First-principles data

Q: What does PBEsol on r2SCAN geometries give for Mg in solid solution in Pd₂Si (P6̄2m) (chemical potentials bounded by the elemental phases or spontaneous vacancy formation, competing compounds not considered) (remark: the same calculation in r2SCAN missed its lab check; this route is in doubt)?
A: The equilibrium activation energy for diffusion by the Pd vacancy mechanism, relative to its most stable site (Pd-rich limit) is 4.97 eV and the activation energy for Pd-vacancy-mediated diffusion at equilibrium under Si-rich conditions, referenced to the most stable site is 2.02 eV.